Calculated properties

formula	symmetry	case	method	DOS within ~0.2 eV of EF [states/eV per atom]	avg. Fermi velocity vF [10⁵ m/s]
NiAs-type SnCu	P63/mmc	+1.2% biaxial strain in the (10-10) plane	DFT (LDA)	0.337	11.51